First-principles data

tetragonal (P42/nmc) HfO2 with Sn on 6.25% of the cation sites, clamped to the polar phase's (001) plane at -2% biaxial strain, in its own lowest orientation, one quasi-random Hf30Sn2O64 cell by r2SCAN+rVV10 (remark: this method missed its lab check; the tetragonal cell is distorted, and is tetragonal only on average) -> ΔE relative to the polar Pca2_1 film 63.1 meV per formula unit
tetragonal (P42/nmc) ZrO2 with Y on 12.5% of the cation sites and compensating vacancies on 3.12% of the O sites, clamped to the polar phase's (001) plane at 0% biaxial strain, in its own lowest orientation, one quasi-random Zr28Y4O62 cell by GGA-PBEsol (remark: the same calculation in r2SCAN+rVV10 missed its lab check; a more distorted form of the stress-free polar phase is lower; the tetragonal cell is distorted, and is tetragonal only on average) -> ΔE relative to the polar Pca2_1 film -23.0 meV per formula unit
tetragonal (P42/nmc) ZrO2 doped with 12.5 at.% Ti (cation basis), +2% biaxial strain relative to the polar phase's (001) plane, lowest-energy orientation for this phase, one Zr28Ti4O64 SQS cell by GGA-PBEsol (remark: the same calculation in r2SCAN+rVV10 missed its lab check; the tetragonal cell is distorted, and is tetragonal only on average) -> ΔE relative to the polar Pca2_1 film -3.4 meV per formula unit
lutetium-doped ZrO2, monoclinic P21/c polymorph, 6.25% cation-site substitution, 1.56% of O sites vacant as compensation, +2% biaxial strain relative to the polar phase's (111) plane, lowest-energy orientation for this phase, one Zr30Lu2O63 SQS cell by HSE06 on r2SCAN+rVV10 geometries (remark: not checked against measurements) -> ΔE relative to the polar Pca2_1 film -9.6 meV per formula unit
polar o-ZrO2 with 6.25% of the cations replaced by Nd and 1.56% of the O sites left vacant as compensation, 0% biaxial strain relative to the polar phase's (111) plane, lowest-energy orientation for this phase, one Zr30Nd2O63 SQS cell by r2SCAN+rVV10 (remark: not checked against measurements) -> ΔE relative to the polar Pca2_1 film 0.0 meV per formula unit
sub-stoichiometric tetragonal ZrO2 (P42/nmc) with 3.12% uncompensated vacancies on O sites, epitaxially matched to polar-phase (001) at -2% in-plane biaxial strain, oriented to minimize its own energy, Zr32O62 cell by r2SCAN+rVV10 (remark: this method missed its lab check) -> ΔE relative to the polar Pca2_1 film 5.8 meV per formula unit
non-polar orthorhombic (Pbcn) HfO2 with Ti on 6.25% of the cation sites, clamped to the polar phase's (001) plane at 0% biaxial strain, in its own lowest orientation, one quasi-random Hf30Ti2O64 cell by HSE06 on r2SCAN+rVV10 geometries (remark: not checked against measurements) -> ΔE relative to the polar Pca2_1 film -10.7 meV per formula unit
tetragonal (P42/nmc) HfO2:Sc with Sc at a cation-site fraction of 12.5% and compensating V_O at an O-site fraction of 3.12%, 0% biaxial strain relative to the polar phase's (111) plane, lowest-energy orientation for this phase, one Hf28Sc4O62 SQS cell by GGA-PBEsol (remark: the same calculation in r2SCAN+rVV10 missed its lab check; the tetragonal cell is distorted, and is tetragonal only on average) -> ΔE relative to the polar Pca2_1 film 11.3 meV per formula unit
polar o-Hf0.5Zr0.5O2 with 12.5% of the cations replaced by Sc and 3.12% of the O sites left vacant as compensation, -2% biaxial strain relative to the polar phase's (001) plane, lowest-energy orientation for this phase, one Hf14Zr14Sc4O62 SQS cell by HSE06 on r2SCAN+rVV10 geometries (remark: not checked against measurements; the polar phase is strongly distorted) -> ΔE relative to the polar Pca2_1 film -28.0 meV per formula unit
polar o-HfO2 with 6.25% of the cations replaced by Mg and 3.12% of the O sites left vacant as compensation, 0% biaxial strain relative to the polar phase's (111) plane, lowest-energy orientation for this phase, one Hf30Mg2O62 SQS cell by LDA (remark: not checked against measurements) -> ΔE relative to the polar Pca2_1 film 0.0 meV per formula unit
tetragonal (P42/nmc) ZrO2 doped with 12.5 at.% Ce (cation basis), 0% biaxial strain relative to the polar phase's (111) plane, lowest-energy orientation for this phase, one Zr28Ce4O64 SQS cell by LDA (remark: the same calculation in r2SCAN+rVV10 missed its lab check) -> ΔE relative to the polar Pca2_1 film -11.8 meV per formula unit
tetragonal (P42/nmc) HfO2 with Y on 12.5% of the cation sites and compensating vacancies on 3.12% of the O sites, clamped to the polar phase's (001) plane at -2% biaxial strain, in its own lowest orientation, one quasi-random Hf28Y4O62 cell by GGA-PBEsol (remark: the same calculation in r2SCAN+rVV10 missed its lab check; the tetragonal cell is distorted, and is tetragonal only on average) -> ΔE relative to the polar Pca2_1 film -13.7 meV per formula unit
tetragonal (P42/nmc) HfO2:Gd with Gd at a cation-site fraction of 6.25% and compensating V_O at an O-site fraction of 1.56%, -1% biaxial strain relative to the polar phase's (111) plane, lowest-energy orientation for this phase, one Hf30Gd2O63 SQS cell by LDA (remark: the same calculation in r2SCAN+rVV10 missed its lab check; the tetragonal cell is distorted, and is tetragonal only on average) -> ΔE relative to the polar Pca2_1 film 20.5 meV per formula unit
antipolar o-HfO2 (Pbca) with 6.25% La cation substitution compensated by 1.56% vacancies on the O sublattice, +1% biaxial strain relative to the polar phase's (001) plane, lowest-energy orientation for this phase, one Hf30La2O63 SQS cell by LDA (remark: not checked against measurements) -> ΔE relative to the polar Pca2_1 film -15.3 meV per formula unit
polar orthorhombic (Pca21) HfO2 with Ba on 6.25% of the cation sites and compensating vacancies on 3.12% of the O sites, clamped to the polar phase's (001) plane at -2% biaxial strain, in its own lowest orientation, one quasi-random Hf30Ba2O62 cell by r²SCAN (remark: not checked against measurements) -> ΔE relative to the polar Pca2_1 film -21.6 meV per formula unit
ZrO2 in the polar orthorhombic Pca2_1 phase, pinned to the (101) surface mesh of the polar phase at +3% biaxial strain, own lowest-energy film orientation by LDA (remark: not checked against measurements) -> ΔE relative to the polar Pca2_1 film 0.0 meV per formula unit